First-principles data

HfMnGa2 (P4/mmm) | DFT-r2SCAN | number of 4p electrons per gallium atom in filled states 2.3 | normalized first moment of the occupied Ga 4p projected density of states about EF -3.49 eV